AgInTe2 (P-4m2), neutral Ag vacancy, 32-atom cell, from the pure elements
functional: MACE-MPA-0 (machine-learned potential)
E_f: 0.32 eV

cubic Mo7Ni (Im-3m), neutral Ni vacancy, 32-atom cell, Mo-rich
functional: LDA
remark: doubtful: it includes the strain energy of another functional's geometry
E_f: 3.44 eV

tetragonal Ag12Zn3Ga (P4/mmm), neutral Ag on the Zn site (site 1 of 2), 32-atom cell, from the pure elements
functional: r²SCAN
E_f: 0.00 eV

tetragonal La8RhGe5 (I-4), neutral N interstitial defect, 28-atom cell, from the pure elements
functional: MACE-MPA-0 (machine-learned potential)
E_f: -1.59 eV

CaPdNiAl5 (Imm2), neutral Ca vacancy, 32-atom cell, from the pure elements
functional: r2SCAN-L
remark: doubtful: it includes the strain energy of another functional's geometry
E_f: 3.34 eV

rhombohedral HfSn3S7Se (R3m), neutral Sn self-interstitial, 24-atom cell, from the pure elements
functional: HSE06
remark: doubtful: it includes the strain energy of another functional's geometry
E_f: 0.30 eV

monoclinic TiAlTa2C4 (P2/m), neutral Ti on the Al site, 32-atom cell, from the pure elements
functional: r2SCAN-L
remark: doubtful: it includes the strain energy of another functional's geometry
E_f: -2.66 eV

monoclinic In4Ga3P6As (Cm), neutral P vacancy (site 3 of 6), 42-atom cell, from the pure elements
functional: r²SCAN
E_f: 3.60 eV

cubic ZrTiMoCu (F-43m), neutral Cu on the Zr site, 32-atom cell, from the pure elements
functional: r²SCAN
E_f: 1.31 eV

NbW3S3Se5 (Pm), neutral Se vacancy (site 1 of 5), 24-atom cell, from the pure elements
functional: r2SCAN+rVV10
E_f: 2.53 eV

tetragonal MgPb2S2Se (I4/mmm), neutral Pb self-interstitial, 30-atom cell, from the pure elements
functional: LAK
remark: doubtful: it includes the strain energy of another functional's geometry
E_f: 3.16 eV

In4Ga3Sb7 (Imm2), neutral Ga vacancy (site 2 of 3), 28-atom cell, from the pure elements
functional: r2SCAN+D4
remark: doubtful: it includes the strain energy of another functional's geometry
E_f: 2.53 eV

orthorhombic Sc3TiN4 (Cmmm), neutral N self-interstitial, 32-atom cell, from the pure elements
functional: PBEsol
E_f: 3.48 eV

SrGd2Al2O7 (I4/mmm), neutral Al vacancy, 48-atom cell, from the pure elements
functional: PBEsol
E_f: 12.00 eV

monoclinic Y4InS2 (P2_1/m), neutral S self-interstitial, 28-atom cell, from the pure elements
functional: PBEsol
E_f: -1.99 eV

Mg3VO4 (P2/c), neutral Li interstitial, 32-atom cell, from the pure elements
functional: PBEsol
E_f: 5.25 eV

trigonal CaMg3Al8 (P3m1), neutral Al vacancy (site 4 of 4), 36-atom cell, from the pure elements
functional: PET-OMat-S (machine-learned potential)
E_f: 0.75 eV

orthorhombic Cd2Zn3S2Se3 (Imm2), neutral S on the Se site (next to 4 Zn), 30-atom cell, from the pure elements
functional: LDA
remark: doubtful: it includes the strain energy of another functional's geometry
E_f: -0.32 eV

Na2HOBr (P21/m), neutral H vacancy, 30-atom cell, from the pure elements
functional: r²SCAN
E_f: 2.84 eV

trigonal Al3N2As (P3m1), neutral Al self-interstitial, 48-atom cell, from the pure elements
functional: HSE06
remark: doubtful: it includes the strain energy of another functional's geometry
E_f: 2.77 eV

orthorhombic Mg2RhIn3 (Pmma), neutral O interstitial defect, 24-atom cell, from the pure elements
functional: PBEsol
E_f: -1.55 eV

tetragonal Y3AgGa12 (P4/mmm), neutral Ag on the Y site (site 2 of 2), 32-atom cell, from the pure elements
functional: TM
remark: doubtful: it includes the strain energy of another functional's geometry
E_f: 3.16 eV

monoclinic MgZn5SSe5 (Pm), neutral Mg on the Zn site (site 4 of 5), 24-atom cell, from the pure elements
functional: HSE06
E_f: -1.03 eV

orthorhombic TiTaB3 (Cmcm), neutral B vacancy (site 3 of 3), 50-atom cell, from the pure elements
functional: r2SCAN+SOC
remark: doubtful: it includes the strain energy of another functional's geometry
E_f: 3.05 eV

Hg2ZnO3 (Cmc21), neutral O vacancy (2-fold site), 36-atom cell, from the pure elements
functional: LDA
remark: doubtful: it includes the strain energy of another functional's geometry
E_f: 2.16 eV

orthorhombic FeIrB (Fdd2), neutral B vacancy, 24-atom cell, from the pure elements
functional: r2SCAN+rVV10
remark: doubtful: it includes the strain energy of another functional's geometry
E_f: 1.60 eV

trigonal ordered Hf0.5Ti0.5Te2 (P-3m1), neutral Hf vacancy, 36-atom cell, from the pure elements
functional: HSE06+D3(BJ)
remark: doubtful: it includes the strain energy of another functional's geometry
E_f: 5.78 eV

rhombohedral Mg2IrCu3 (R-3m), neutral Ir on the Mg site, 24-atom cell, from the pure elements
functional: PBEsol
E_f: 1.44 eV

tetragonal Mg7Sc (I4/mmm), neutral Sc on the Mg site (next to 10 Mg and 2 Sc), 72-atom cell, Mg-rich
functional: vdW-DF-cx
remark: doubtful: it includes the strain energy of another functional's geometry
E_f: 0.38 eV

TiRuAl2 (F-43m), neutral Ti-on-Ru antisite, 32-atom cell, from the pure elements
functional: SevenNet-l3i5 (machine-learned potential)
E_f: 0.73 eV

orthorhombic Zr3Ni4Si4 (Immm), neutral Si self-interstitial, 33-atom cell, from the pure elements
functional: HSE06
remark: doubtful: it includes the strain energy of another functional's geometry
E_f: 2.04 eV

orthorhombic calcium titanate (CaTiO3) (Imma), neutral Ti vacancy, 40-atom cell, from the pure elements
functional: HSE06
remark: doubtful: it includes the strain energy of another functional's geometry
E_f: 17.33 eV